First-principles data

According to PET-OMat-S (machine-learned potential), a (001) slab of Sr-Ir-In-Ga compound SrIrIn2Ga2 [Pmma, no. 51] (14.5 Å slab) has a surface energy per unit area of 0.57 J m-2. At the MS-B86bl level, a (11-20) slab of ordered InP0.5As0.5 [P-6m2, no. 187] (9.7 Å slab) (remark: doubtful: it includes the strain energy of another functional's geometry) shows a surface energy per unit area of 0.44 J m-2. According to PBEsol, a (010) slab of Ti-W-Cu-Al compound Ti2WCu4Al [P21/m, no. 11] (5.0 Å slab) has a surface energy per unit area of 2.16 J m-2. At the PET-OMat-S (machine-learned potential) level, the (10-10) surface of MnNi3Ga2 [P-3m1] (14.0 Å film) shows a surface energy per unit area of 1.66 J m-2. According to HSE06, a (101) slab of Ta-Rh-Co compound Ta4RhCo [P4/mcc, no. 124] (7.8 Å slab) (remark: doubtful: it includes the strain energy of another functional's geometry) has a surface energy per unit area of 2.82 J m-2. At the r2SCAN+SOC level, a (10-10) slab of Sr-Ir-Rh-Ga compound SrIrRh2Ga4 [R-3m, no. 166] (6.1 Å slab) (remark: doubtful: it includes the strain energy of another functional's geometry) shows a surface energy per unit area of 1.46 J m-2. At the LDA level, a (100) slab of Ag-Cu compound Ag4Cu3 [C2/m, no. 12] (9.4 Å slab) (remark: doubtful: it includes the strain energy of another functional's geometry) shows a surface energy per unit area of 1.44 J m-2. According to optB88-vdW, the (110) surface of Co2PtNi2Al5 [P4/mmm] (8.0 Å film) (remark: doubtful: it includes the strain energy of another functional's geometry) has a surface energy per unit area of 1.85 J m-2.